The model's 2 Ge atoms bonded to three O and one Ge in the Ge in a stack of (111)Ge/GeO2 structure was studied in PBEsol on HSE06 geometries (remark: atoms' shifts narrowly missed their lab check; one small model of the interface), where its mean Ge 2p chemical shift (initial state) from the average binding energy in the bulk-like Ge region equals 0.12 eV, its lower end of the range of initial-state Ge 2p binding energy shifts from the average line inside the Ge equals 0.11 eV and its upper end of the range of initial-state Ge 2p BE shifts from the mean line inside the Ge equals 0.12 eV.

the gas-phase reaction [ZnH2]2 → 2 ZnH2 was studied in r2SCAN-D4//PBE0-D3(BJ) (remark: not checked against measurements), where its enthalpy change of dissociation at 298 K equals 59.1 kJ/mol.

Within rev-vdW-DF2//r2SCAN+rVV10, the reaction BuSH → SBu* + H* (by S-H scission, with the H going to the surface's N; BuSH = butanethiol) on pristine TiN(100) (lateral cell area: 1.16 nm²) (remark: r2SCAN+rVV10 missed its lab check on barriers) is found to have an activation barrier relative to the adsorbed state of 0.32 eV and a ΔE_TS (vs. separated reactants) of -0.61 eV.

Within r2SCAN+rVV10, the reaction Si-O + HCl → Si-Cl + H-O of one molecule with one Si-O bond in glassy SiO2 (before the molecule arrives, at one 1.63 Å bond selected for its low-energy transition state, attacked Si coordinated to 4 O, leaving O to 2 Si at 122° to that bond) (remark: a learned potential made the glass) is found to have a Bader effective charge of the Si being attacked of 3.25 e and a q_Bader(leaving O) of -1.62 e.

Within HSE06 (relaxed in HSE06), interstitial O in amorphous InGaZnO4 of low density (4.75 g/cm³) (at a site where it rests at charge 0 as a peroxide ion, with O bonded to Ga at 1.91 Å, Zn at 2.03 Å, and O bonded to Ga at 1.89 Å, Zn at 2.20 Å) (remark: a learned potential made the glass; not checked against measurements, and a related check on crystals missed; one site in one model) is found to have a trap level E_t − E_v (0/2-) of 1.75 eV.

Within r2SCAN-D4//ωB97X-D3(BJ), the gas-phase ion-pair formation e⁻ + TiCpF2 → TiF2⁺ + Cp⁻ + e⁻ (remark: not checked against measurements) is found to have a 0 K thermochemical limit for the reaction of 10.29 eV.

cyclo-C(CHCH3)CHCHCHCH_ads at the Ni(111) surface was studied in RPBE//rev-vdW-DF2 (remark: the same calculation in rev-vdW-DF2 missed its lab check on binding energies), where its harmonic Gibbs free energy of adsorption at 10 Pa and 200 °C equals 0.55 eV, its harmonic Gibbs free energy of adsorption at 10 Pa and 300 °C equals 0.85 eV and its harmonic Gibbs free energy of adsorption at 10 Pa and 400 °C equals 1.14 eV.

A Ga atom (bonded to 4 O; 3.82 Å from the defect) at an O vacancy holding one H (charge -1; as H on metal; the missing O was bonded to 1 In and 2 Zn; nearest metals Zn at 1.8 Å, In at 2.1 Å, Zn at 2.8 Å, Zn at 2.8 Å and Zn at 3.0 Å) in amorphous In-Ga-Zn oxide (In:Ga:Zn = 1:3:6) was studied in r²SCAN (remark: such values missed their lab check; a learned potential made the glass; it may ionize in a larger cell; metals trap two of the electrons, and in HSE06 such forms are almost never as stable as charge +1), where its C_Q(⁷¹Ga) equals 25.3 MHz and its quadrupolar asymmetry equals 0.60.

CHCNCH* dissociation into CHNC* and CH* on Ru(10-11) was studied in harmonic transition-state theory on r2SCAN+rVV10//rev-vdW-DF2 (remark: the same calculation in rev-vdW-DF2 missed its lab check on barriers), where its log10(k_1/s⁻¹), forward step, T = 200 °C equals 6.0, its log10(k_1/s⁻¹), forward step, T = 300 °C equals 7.3, its log10(k_1/s⁻¹), forward step, T = 400 °C equals 8.2 and its log₁₀(k_−1/s⁻¹), reverse step, per site with θ = 1 for each reacting adsorbate, T = 300 °C equals -2.3.

the polar Pca2₁ phase of HfO2 with 6.25 cat.% Ti (+3% biaxial strain relative to the polar phase's (001) plane, lowest-energy orientation for this phase, one Hf30Ti2O64 SQS cell) was studied in GGA-PBEsol (remark: not checked against measurements), where its smallest of the three pseudocubic lattice parameters equals 4.924 angstrom, its intermediate pseudocubic lattice constant equals 5.148 angstrom and its longest edge of the pseudocubic cell equals 5.375 angstrom.

Within optB88-vdW on rev-vdW-DF2 geometries, an ordered monolayer of the thiol C8H18S (R-SH → RS* + ½ H2, R = octyl) on clean Ta(110) (areal density 4.35 nm⁻², 1-molecule supercell) (remark: not checked against measurements) is found to have an average reaction energy per adsorbate (uncoated surface and gas as reference, negative = favourable) of -3.53 eV.

Bi on S's site in free-standing monolayer 1T-SnS2 was studied in HSE (remark: such sites, shapes and spins missed their lab check), where its Bader charge on Bi (q = +1) equals 0.83 e, its total spin magnetisation (q = 0) equals 1 μB, its nearest-neighbor Bi–Sn distance in charge state 0 equals 2.92 angstrom, its Bader charge on Bi (q = 0) equals 0.14 e, its total spin magnetisation (q = -1) equals 0.0 μB and its nearest-neighbor Bi–Sn distance in charge state -1 equals 2.89 angstrom.